## MgH₂OCl₂ (space group Pnma), (001) surface, film 11.3 angstroms in thickness
PBEsol+D3(BJ) results
remark: doubtful: it includes the strain energy of another functional's geometry
surface energy σ: 1.04 J/m²

## Cu₄TiTe₄ (space group I4̄2m)
revPBE0 results
median energy of optical excitations: 4.330 eV